LuCoAl₂ in Cmcm
functional: r²SCAN
remark: without LO-TO splitting
ω_max(Γ): 358 1/cm

Li2Cd2PSb in R3m
functional: BEEF-vdW
remark: without LO-TO splitting
ω_max(Γ): 328 1/cm

Y₄Au₃Zn in P4/mmm
functional: PET-OMAD-S (machine-learned potential)
remark: without LO-TO splitting
ω_max(Γ): 171 1/cm

RbMg₄PAs₂ in P4/mmm
functional: MACE-MPA-0 (machine-learned potential)
remark: without LO-TO splitting
ω_max(Γ): 283 1/cm

MnFe₂Al₄ in R3̄m
functional: PET-OMat-S (machine-learned potential)
remark: not the ground state; without LO-TO splitting
ω_max(Γ): 377 1/cm

YCo₂Sb₂ in I4/mmm
functional: PET-OMat-S (machine-learned potential)
remark: without LO-TO splitting
ω_max(Γ): 253 1/cm

HgCd₃S₂Se₂ in R3m
functional: PET-OMat-S (machine-learned potential)
remark: without LO-TO splitting
ω_max(Γ): 266 1/cm

NbPd₃Ge₂ in P6₃/mmc
functional: MACE-MPA-0 (machine-learned potential)
remark: without LO-TO splitting
ω_max(Γ): 217 1/cm

SrRuTeO₆ in P312
functional: N12
remark: without LO-TO splitting
ω_max(Γ): 661 1/cm

Mo3Co4Ni5 in P4/mmm
functional: MACE-MPA-0 (machine-learned potential)
remark: without LO-TO splitting
ω_max(Γ): 225 1/cm

Mn₂Fe₃Ni₅ in P4/mmm
functional: r²SCAN
remark: doubtful: it relaxed to a cell whose proportions differ from the given one's by over 8%; without LO-TO splitting
ω_max(Γ): 291 1/cm

AgGaGeSe₄ in I4̄
functional: r²SCAN
remark: without LO-TO splitting
ω_max(Γ): 275 1/cm

AlB2-type TaB2 in P6/mmm
functional: PBEsol
remark: without LO-TO splitting
ω_max(Γ): 814 1/cm

Co₃CuNi₄ in Cm
functional: PET-OMat-S (machine-learned potential)
remark: without LO-TO splitting
ω_max(Γ): 289 1/cm

MgAu2SiTe4 in I-42m
functional: PET-OMat-S+D3(BJ) (machine-learned potential)
remark: without LO-TO splitting
ω_max(Γ): 338 1/cm

Al₄SnC₂Se in P6̄m2
functional: PET-OMat-S (machine-learned potential)
remark: without LO-TO splitting
ω_max(Γ): 571 1/cm

Ru₂Co₈Ni in C2/m
functional: PET-OMat-S (machine-learned potential)
remark: without LO-TO splitting
ω_max(Γ): 246 1/cm

Sc4PbTe3 in Pm-3m
functional: MACE-MPA-0 (machine-learned potential)
remark: without LO-TO splitting
ω_max(Γ): 188 1/cm

Pb₃CaO₄ in Cmmm
functional: PBEsol
remark: without LO-TO splitting
ω_max(Γ): 387 1/cm

K₂SrNb₂O₇ in I4/mmm
functional: PBEsol
remark: without LO-TO splitting
ω_max(Γ): 801 1/cm

La₃Al₁₅Hf₅O₃₇ in Cc
functional: MACE-MPA-0 (machine-learned potential)
remark: without LO-TO splitting
ω_max(Γ): 904 1/cm

Ru4Pt3 in Imm2
functional: PET-OMat-S (machine-learned potential)
remark: without LO-TO splitting
ω_max(Γ): 212 1/cm

PbSnZn2Se4 in R3m
functional: SevenNet-l3i5 (machine-learned potential)
remark: doubtful: this method may have relaxed the cell to another structure than the given one; without LO-TO splitting
ω_max(Γ): 187 1/cm

C₁₀H₂₀N₆NiO₈S₂ in P1̄
functional: rVV10
remark: without LO-TO splitting
ω_max(Γ): 3225 1/cm

C2P4O4Se3 in C2/c
functional: rVV10
remark: without LO-TO splitting
ω_max(Γ): 1426 1/cm

C₇H₁₀N₂O₂ in P1̄
functional: PET-MAD-S 1.6+D3(BJ) (machine-learned potential)
remark: without LO-TO splitting
ω_max(Γ): 3302 1/cm

UO2Cl2 in R-3m
functional: rVV10
remark: without LO-TO splitting
ω_max(Γ): 908 1/cm

LuTi₃N₄ in P6₃/mmc
functional: r²SCAN
remark: without LO-TO splitting
ω_max(Γ): 621 1/cm

AlInS2 in R-3m
functional: PET-MAD-S 1.6 (machine-learned potential)
remark: without LO-TO splitting
ω_max(Γ): 403 1/cm

Ba3IrO5 in Immm
functional: MACE-MPA-0 (machine-learned potential)
remark: without LO-TO splitting
ω_max(Γ): 559 1/cm

In₂SnS₅ in P1
functional: PET-MAD-S 1.6 (machine-learned potential)
remark: without LO-TO splitting
ω_max(Γ): 378 1/cm

BaAg₂ in P6/mmm
functional: PET-OMAD-S (machine-learned potential)
remark: without LO-TO splitting
ω_max(Γ): 133 1/cm